Simulation summary

CdZnSn$_2$O$_6$ in R3, ordered, space group R3, 54% unlike pairs by MACE-MPA-0 (machine-learned potential) => ΔE$_f$ -1.58 eV per atom
ZrTaTi$_2$Ge$_2$Si$_6$ in C2 by r2SCAN => ΔE$_f$ -0.45 eV per atom
PtBi in Pm$\bar{3}$m by r2SCAN (remark: doubtful: it includes the strain energy of another functional's geometry) => ΔE$_f$ 0.02 eV per atom
LiCo3C in Pm-3m, spins ferromagnetic by MS2 (remark: doubtful) => ΔE$_f$ 0.08 eV per atom
GdAg$_3$Si$_2$ in P6/mmm by MACE-MPA-0 (machine-learned potential) => ΔE$_f$ -0.08 eV per atom
GaSc$_2$N$_3$ in P$\bar{3}$m1 by PET-OMAD-S (machine-learned potential) => ΔE$_f$ -1.44 eV per atom
Mn$_3$AlC in Pm$\bar{3}$m by PBEsol => ΔE$_f$ -0.25 eV per atom
Y$_4$As$_2$Te$_3$ in P$\bar{6}$m2 by PET-MAD-S 1.6+D3(BJ) (machine-learned potential) => ΔE$_f$ -1.18 eV per atom
KYHf2O6 in Amm2 by r2SCAN => ΔE$_f$ -3.57 eV per atom
Co$_3$Pt$_4$Sn$_4$ in P3m1 by PBEsol => ΔE$_f$ -0.18 eV per atom
NbSbO$_5$ in Cc by PBE => ΔE$_f$ -2.00 eV per atom
W3TaSe6Te2 in P-6m2 by optB88-vdW => ΔE$_f$ -0.45 eV per atom
HfVSe$_2$Te$_2$, 2D sheet by PBEsol => ΔE$_f$ -0.73 eV per atom
YNbSi2 in Pmn21 by PBE => ΔE$_f$ -0.70 eV per atom
Y$_2$CrMnO$_6$ in P$\bar{6}$m2 by LDA (remark: doubtful: it includes the strain energy of another functional's geometry) => ΔE$_f$ -3.08 eV per atom
AuBiO$_2$ in P4mm by vdW-DF2 (remark: doubtful: it includes the strain energy of another functional's geometry) => ΔE$_f$ -0.50 eV per atom
Ag2CaH2Cl2 in P4/mmm by LDA => ΔE$_f$ -0.42 eV per atom
CsLiMoSe$_4$ in F$\bar{4}$3m by PBEsol => ΔE$_f$ -0.56 eV per atom
Ta$_2$N$_2$PCl in Pc by PET-OMAD-S (machine-learned potential) => ΔE$_f$ -0.86 eV per atom
IrPtSi$_2$ in Pmn2$_1$ by LDA (remark: doubtful: it includes the strain energy of another functional's geometry) => ΔE$_f$ -0.75 eV per atom
ordered Mg$_{0.2}$Zn$_{0.8}$O in R3m by PBE => ΔE$_f$ -1.67 eV per atom
AgGaO2 in R3m by rev-vdW-DF2 => ΔE$_f$ -1.06 eV per atom
SrTaSbO$_6$ in F$\bar{4}$3m by PBEsol => ΔE$_f$ -2.42 eV per atom
MgMn3S4 in P-4m2 by PBE (remark: doubtful: it includes the strain energy of another functional's geometry) => ΔE$_f$ -0.81 eV per atom